{"compound": "GaN(0001) with every outermost Ga singly capped (NH2:NH3 = 3:1), after adsorptive uptake of 3.8 HF nm⁻²", "system": "surface unit cell of 1.05 nm²", "method": "r2SCAN+rVV10", "remark": "the polar slab has an unscreened field", "mean Bader charge of added H bonded to 1 N [e]": 0.35, "d(H-N), mean for added H bonded to 1 N [angstrom]": 1.013}
{"compound": "Br/Rh(111) with 5.4 Br atoms nm⁻² adsorbed on the originally clean surface", "system": "surface unit cell of 0.75 nm²", "method": "r2SCAN+rVV10", "remark": "r2SCAN+rVV10's magnetism here may be an artefact", "mean q_Bader of added Br (fcc hollow, bonded to 3 Rh) [e]": -0.30, "mean Br–Rh bond distance for Br adsorbed in an fcc hollow and coordinated to 3 Rh [angstrom]": 2.566}
{"compound": "diamond(100)-2×1 with two H per dimer (one per atom) and an adsorbed HF coverage of 1.0 nm⁻²", "system": "surface unit cell of 1.01 nm²", "method": "r2SCAN+rVV10", "remark": "a rebuilt layer, which a real surface needn't reach", "mean Bader charge of added H bonded to 1 C [e]": 0.00, "d(H-C), mean for added H bonded to 1 C [angstrom]": 1.073}
{"compound": "initially clean α-Al2O3(1-102) surface with 1.6 O atoms per nm² each replaced by 2 Br", "system": "surface unit cell of 1.22 nm²", "method": "r2SCAN+rVV10", "remark": "a rebuilt layer, which a real surface needn't reach", "mean Bader charge of added Br bonded to 2 Al [e]": -0.80, "d(Br-Al), mean for added Br bonded to 2 Al [angstrom]": 2.526}
{"compound": "I adsorbed on clean Ge(100)-p(2×2) with tilted dimers, 9.4 atoms/nm²", "system": "surface unit cell of 1.28 nm²", "method": "r2SCAN+rVV10", "remark": "a rebuilt layer, which a real surface needn't reach", "mean Bader charge of added I bonded to 1 Ge [e]": -0.31, "d(I-Ge), mean for added I bonded to 1 Ge [angstrom]": 2.564}